Sr8Sn2Se3S (#12); r²SCAN; net magnetic moment: 0.00 μB/atom
Zr3Ta2Ga3C (Cmcm), (011) surface; r²SCAN; surface energy: 1.84 J/m2
ZnInAsTe (Cc), (20-1) surface; r2SCAN+rVV10; surface energy: 0.58 J/m2
MgHfSe3 (#148); HSE; calculated band gap: 2.01 eV
Th3HfO8 (#221); r²SCAN; volume: 13.7 Å³/atom
La15Al16O48 (#155); r²SCAN; volume: 11.0 Å³/atom
(0001) Ce4Os7 surface (#164); r²SCAN; work function: 1.65 eV
AlSi2B4O5N4(OH) (#2); r²SCAN; density: 2.55 g/cm³; energy above competing phases: 17 meV/atom; cohesive energy: 6.40 eV/atom
YUO4 (I41/amd); r²SCAN; density: 8.56 g/cm³; energy above competing phases: 25 meV/atom; cohesive energy: 7.25 eV/atom
In4SnSe2S6 (#8); r2SCAN+rVV10; volume: 24.2 Å³/atom
KZr2NiIr3PdAl2SbAs (P3m1); r²SCAN; net magnetic moment: 0.00 μB/atom
KCuTe (#194); r2SCAN+rVV10; density: 4.56 g/cm³; energy above competing phases: 2 meV/atom; cohesive energy: 3.21 eV/atom
Ta2BSe2 (#166); r2SCAN+rVV10; density: 9.90 g/cm³; energy above competing phases: 13 meV/atom; cohesive energy: 6.59 eV/atom; states at Fermi level: 0.30 per eV per atom
(102) Hf9V11Si10 surface (#25); r²SCAN; surface energy: 2.62 J/m2
VWC2 (#194); r²SCAN; volume: 9.7 Å³/atom
Si6C6H7 (#8); r²SCAN; density: 2.00 g/cm³; energy above competing phases: 47 meV/atom; cohesive energy: 4.94 eV/atom
(001) Hf2TiN surface (#71); r²SCAN; surface energy: 2.29 J/m2
AlTi6O3 (#107); r²SCAN; formation energy: -1.77 eV/atom
RbBa6SrBi3Te3 (#146); r2SCAN+rVV10; bulk modulus: 26 GPa
In27Bi25O (P1); r2SCAN+rVV10; shear modulus: 14 GPa; Young's modulus: 37 GPa
Tl4In3AlS8 (#194); r2SCAN+rVV10; volume: 22.9 Å³/atom
CsAg4Sb2 (R-3m); r2SCAN+rVV10; density: 7.18 g/cm³; energy above competing phases: 19 meV/atom; cohesive energy: 2.89 eV/atom; states at Fermi level: 0.26 per eV per atom
Na2TiMoO6 (#5); r²SCAN; volume: 12.6 Å³/atom
Ca6Zr7Tc(BO3)14 (#1); r²SCAN; formation energy: -3.04 eV/atom